Simulation summary

Within r²SCAN, tetragonal ScTi2Pt9 [No. 123] is found to have a real permittivity ε′ at 633 nm of 22 and an imaginary part of the dielectric function at 633 nm of 38. orthorhombic MoRu3 [No. 25] was studied in r²SCAN, where its real permittivity ε′ at 633 nm equals -0.17 and its imaginary part of the dielectric function at 633 nm equals 43.